tetragonal In2Ga5Sb7 in I-4m2, tetragonal, Zn on the Ga site (Zn_Ga) (site 1 of 3), 1/10 substitution by DFT (LDA) (remark: doubtful: it includes the strain energy of another functional's geometry) -> ΔE_sub 0.72 eV
Ag2HPS4 in P1, Ge substituting for P, 1 in 4 by DFT (LDA) (remark: doubtful: it includes the strain energy of another functional's geometry) -> ΔE_sub 0.38 eV
α-P3N5 in C2/c, monoclinic, As on the N site (As_N) (site 2 of 3), 1/20 substitution by rMS-RPBEl (remark: doubtful: it includes the strain energy of another functional's geometry) -> ΔE_sub 3.50 eV
In2GaAlTe4 in I-42m, Pb substituting for In, 1 in 8 by optB88-vdW (remark: doubtful: the cell's symmetry or starting geometry may have kept it from a lower structure) -> ΔE_sub 0.36 eV
K2LiScCl6 in I4/m, Ba substituting for K, 1 in 10 by DFT-PBEsol -> ΔE_sub -0.56 eV
hexagonal Zr5RuSb3 in P6_3/mcm, hexagonal, Si on the Sb site (Si_Sb), 1/12 substitution by hybrid DFT (HSE06) -> ΔE_sub -0.12 eV
monoclinic GaNbO4 in C2/m, monoclinic, Se on the O site (Se_O) (site 1 of 4), 1/24 substitution by DFT-PBEsol -> ΔE_sub 4.96 eV
CePt2 in Fd-3m, Ni substituting for Pt, 1 in 16 by DFT (r2SCAN) (remark: doubtful: it includes the strain energy of another functional's geometry) -> ΔE_sub 1.01 eV